Calculated properties

Task: estimate the r²SCAN+rVV10 with HSE06 band edges result for Zn-site Re in ordered Mg0.5Zn0.5Se in P-4m2, #115 (atomically ordered alloy, each species in equilibrium with its pure elemental phase) (remark: not checked against measurements).
Answer: formation energy with the Fermi level at midgap 4.75 eV and most stable charge state with the Fermi level at midgap 1 e

Task: estimate the r²SCAN+rVV10 with HSE06 band edges + a polaron self-interaction correction result for K on Al's site in AlSb in F-43m (with the pure elements as reservoirs) (remark: not converged with the cell's size; not checked against measurements).
Answer: formation energy with the Fermi level at midgap 2.30 eV and most stable charge state with the Fermi level at midgap -1 e

Task: estimate the DFT-HSE06 result for Pb-site Ir in B1 lead selenide (chemical potentials referenced to the elemental phases) (remark: a hybrid suits this metal reservoir poorly; not checked against measurements).
Answer: formation energy with the Fermi level at midgap 1.95 eV, most stable charge state with the Fermi level at midgap 1 e and formation energy (charge +1, Fermi level at VBM) 1.59 eV

Q: What does rev-vdW-DF2 with HSE06 band edges give for Al-site Ca in ordered Ga0.75Al0.25P in P-43m, #215 (atomically ordered alloy, each species in equilibrium with its pure elemental phase) (remark: not converged with the cell's size; not checked against measurements)?
A: The formation energy with the Fermi level at midgap is 1.22 eV and the most stable charge state with the Fermi level at midgap is -1 e.

Task: estimate the rev-vdW-DF2 with HSE06 band edges result for interstitial P in Al2SbAs in P-4m2 (an ordered alloy, with the pure elements as reservoirs) (remark: a lower state may be missing; not checked against measurements).
Answer: formation energy with the Fermi level at midgap 2.13 eV and most stable charge state with the Fermi level at midgap 0.00 e

Task: estimate the DFT-HSE06 result for Se-site I in ordered Mg0.125Zn0.875Se in F-43m, #216 (ordered alloy, 16e, Zn×4 at 2.47 Å on average, atoms exchanged with elemental reservoirs) (remark: not checked against measurements).
Answer: formation energy with the Fermi level at midgap 0.75 eV, most stable charge state with the Fermi level at midgap 1 e and formation energy (charge +1, Fermi level at VBM) -0.50 eV

Q: What does rev-vdW-DF2 with HSE06 band edges give for Zn-site Pd in ordered Mg0.5Zn0.5O in Pmc2_1, #26 (atomically ordered alloy, each species in equilibrium with its pure elemental phase) (remark: not checked against measurements)?
A: The formation energy with the Fermi level at midgap is 4.44 eV and the most stable charge state with the Fermi level at midgap is 0.00 e.

Q: What does rev-vdW-DF2 with HSE06 band edges give for Be on Si's site in Si2CN4 in Aea2 (with the pure elements as reservoirs) (remark: not checked against measurements)?
A: The formation energy with the Fermi level at midgap is 1.26 eV and the most stable charge state with the Fermi level at midgap is -2 e.

Q: What does r²SCAN with HSE06 band edges give for Hf-site Sr in ordered Hf0.5Zr0.5O2 in P-1, #2 (atomically ordered alloy, each species in equilibrium with its pure elemental phase) (remark: not checked against measurements)?
A: The formation energy with the Fermi level at midgap is 4.87 eV and the most stable charge state with the Fermi level at midgap is -2 e.

Task: estimate the DFT-HSE06 result for Se on As's site in luzonite Ga3AlAs4 in P-43m (an ordered alloy, with the pure elements as reservoirs) (remark: not checked against measurements).
Answer: formation energy with the Fermi level at midgap -0.19 eV, most stable charge state with the Fermi level at midgap 1 e and formation energy (charge +1, Fermi level at VBM) -1.02 eV

Q: What does r²SCAN+rVV10 with HSE06 band edges give for Ge-site Ca in ordered GeSe0.25S0.75 in P-1, #2 (ordered alloy, Wyckoff position 2i, CN = 3 (S), d_avg = 2.44 Å, Δμ = 0 relative to the pure elements) (remark: not checked against measurements)?
A: The formation energy with the Fermi level at midgap is -3.80 eV and the most stable charge state with the Fermi level at midgap is 0.00 e.

Q: What does rev-vdW-DF2 with HSE06 band edges give for B-site Sr in cubic boron arsenide in F-43m, #216 (chemical potentials referenced to the elemental phases) (remark: not converged with the cell's size; not checked against measurements)?
A: The formation energy with the Fermi level at midgap is 5.56 eV and the most stable charge state with the Fermi level at midgap is -1 e.